Simulation summary

compound; system; theory; mean distance between bonded chromium and carbon atoms [Å]; smallest intermolecular O–H separation [Å]; smallest intermolecular C–H separation [Å]; shortest nonbonded C...C distance between molecules [Å]; smallest intermolecular Cr–C separation [Å]
solid Cr(C11H12O)(CO)3 (C11H12O has SMILES C=C(C)C1Cc2ccccc2O1); molecular lattice, space group P43212, primitive-cell Z = 8; rev-vdW-DF2; 2.097; 2.25; 2.74; 3.37; 4.24